First-principles data

Q: What does PBE0-D3(BJ)//ωB97X-D3(BJ) give for the gas-phase dissociative electron attachment e⁻ + Rh(MeCp) → Rh⁻ + MeCp (remark: not checked against measurements; an atom's spin-orbit lowering may be too small)?
A: The 0 K thermochemical limit for the reaction is 2.06 eV.

Q: What does PBE0-D3(BJ)//ωB97X-D3(BJ) give for the bimolecular oxidative-addition reaction between IrCl3(g) and NH3(g) producing IrH(NH2)Cl3(g) (remark: the same calculation in ωB97M-V missed its lab check on transition metals' reaction enthalpies; a ground state's spin is unsure; strong spin-orbit coupling is left out)?
A: The H(products) − H(reactants) at 298 K is -48.7 kJ mol⁻¹.

Task: estimate the optB86b-vdW on r2SCAN geometries result for Al migration by the vacancy mechanism in W2C [P-31m] (on W's site, paired with a vacancy of W) (remark: not checked against measurements).
Answer: vacancy–solute binding energy, positive for attraction 0.06 eV

Q: What does r2SCAN+rVV10 give for an I atom (bonded to Ti; one of 2 alike) of intact adsorbed TiI4 on am-SiO2 with a surface OH concentration of 4.1 per nm² (areal coverage of 0.69 per square nanometer) (remark: one small patch, and a learned potential made the glass; the surface is metastable, as it has a lower form)?
A: The interatomic distance between bonded I and Ti atoms is 2.72 Å and the vertical distance above the highest heavy atom of the adsorbate-free surface is -0.9 Å.